tetragonal ZrRhPdAl (space group I4̄m2, #119), Pd_Rh×, 32-atom cell by DFT (PBEsol) (remark: doubtful: the average over energy may be far from the value at the Fermi level itself, and can even change the other way) -> density of states N(E) averaged over approximately EF ± 0.4 eV 0.631 states/eV per atom